DFT results

When Fe substituting for Si at the 30° Si-core basal Shockley partial in hexagonal SiC (space group P6_3mc) (4H polytype, Burgers vector 1/3⟨1-100⟩, line along ⟨11-20⟩, glide plane (0001), core structure: glide set, with its core atoms paired along the line, one defect per 12.3 Å of line) is calculated with HSE06 on r2SCAN geometries (remark: the same calculation in r2SCAN missed its lab check in Si), the defect–dislocation interaction energy, attraction counted as positive, Fermi energy 0.72 eV above the valence band edge is 1.90 eV and the defect–dislocation interaction energy, attraction counted as positive, Fermi energy 2.96 eV above the valence band edge is 0.73 eV.

When Sb substituting for Si at the vacancy-type Frank partial dislocation in cubic Si (space group Fd-3m) (Burgers vector 1/3⟨111⟩, line along ⟨110⟩, fault plane (111), core structure: 5/7 ring, with every atom fourfold, one defect per 15.4 Å of line) is calculated with DFT (r2SCAN) (remark: this method missed its lab check), the Eb to the dislocation (q = +1, Eb > 0 attractive) is 0.49 eV.